First-principles data

compound; case; functional; remark; XPS chemical shift ΔEb of the Zn 2p level relative to its mean in the defect-free film [eV]
non-crystalline In-Zn oxide of metal composition In:Zn = 1:5; "Zn atom (with a share of the trapped electrons; neighbours O at 1.96, 2.02 and 2.04 Å; nearest metal In at 2.55 Å; 2.52 Å from the defect) at an O vacancy holding one H (charge -1; as H on metal; the missing O was bonded to 4 Zn; nearest metals Zn at 1.9 Å, Zn at 1.9 Å, Zn at 2.0 Å, Zn at 2.5 Å and In at 3.0 Å)"; LAK ΔSCF on r2SCAN geometries; "not checked against measurements; a learned potential made the glass; it may ionize in a larger cell; metals trap two of the electrons, and in HSE06 such forms are almost never as stable as charge +1; without the cell's charged background, about 0.2 eV higher per unit of positive charge"; 0.11